Calculated properties

With GGA-PBEsol, we obtain for a substitutional Re impurity at the Ru site in RuLa2LiO6 (space group C2/m) (1/4 substitution) (remark: not the ground state) a substitution energy E_sub of -2.5 eV.

Calculations on a substitutional Bi impurity at the Si site in IrHf2Si2 (space group C2/m) (1/12 substitution) with HSE yield a substitution energy E_sub of 4.1 eV.

With SevenNet-0 (machine-learned potential), we obtain for a substitutional Al impurity at the B site in Ir5VSc2B2 (space group P4/mbm) (1/8 substitution) a substitution energy E_sub of -0.2 eV.

Calculations on a substitutional Sc impurity at the La site in orthorhombic lanthanum titanium trioxide (1/8 substitution) with PET-OMAD-S (machine-learned potential) yield a substitution energy E_sub of -0.8 eV.

Calculations on In substituting for Ga (site 1 of 4) in Ga6P5Sb (space group Cm) (1 in 18) with PET-OMat-S (machine-learned potential) yield a substitution energy E_sub of 0.3 eV.

Calculations on a substitutional Sb impurity at the Te site (next to 1 Cd and 3 Zn) in ZnCd2MgTe4 (space group R3m) (1/16 substitution) with vdW-DF2 yield a substitution energy E_sub of 1.3 eV.

Calculations on a substitutional La impurity at the Ti site in 1T-titanium disulfide (1/9 substitution) with HSE06+D3(BJ) yield a substitution energy E_sub of 0.8 eV.

Calculations on a substitutional Al impurity at the Sn site in SnSi2Ge3 (space group P21) (1/4 substitution) with r²SCAN (remark: doubtful) yield a substitution energy E_sub of 0.0 eV.

With r²SCAN, we obtain for a substitutional Zn impurity at the Sn site in SnCoTi (space group Pnma) (1/8 substitution) a substitution energy E_sub of 0.9 eV.

Calculations on a substitutional Al impurity at the Ti site in TiHfS2Se2 (space group P2/m) (1/4 substitution) with LDA (remark: doubtful: it includes the strain energy of another functional's geometry) yield a substitution energy E_sub of 1.8 eV.

Calculations on a substitutional Sr impurity at the Ca site (14-fold site) in Ga2MgCa5 (space group Fmmm) (1/20 substitution) with HSE yield a substitution energy E_sub of 0.2 eV.

With optB88-vdW, we obtain for Rh substituting for Ge (site 1 of 2) in Pt2Ge (space group P31m) (1 in 9) (remark: doubtful: it includes the strain energy of another functional's geometry) a substitution energy E_sub of 2.0 eV.

With vdW-DF2, we obtain for In substituting for Sr in rock-salt SrO (space group Fm-3m) (1 in 16) a substitution energy E_sub of 4.3 eV.

Calculations on a substitutional Pt impurity at the Au site in Au2NiSc3 (space group P4/mmm) (1/8 substitution) with PET-OMAD-S (machine-learned potential) yield a substitution energy E_sub of -0.8 eV.

Calculations on Li substituting for Zn (next to 6 Cu, 2 Pd and 4 Zn) in PdCu5Zn6 (space group C2/m) (1 in 18) with GGA-PBEsol yield a substitution energy E_sub of 0.0 eV.

Calculations on a substitutional N impurity at the B site in NiCr2B2 (space group P4/mbm) (1/16 substitution) with SevenNet-0 (machine-learned potential) yield a substitution energy E_sub of 1.4 eV.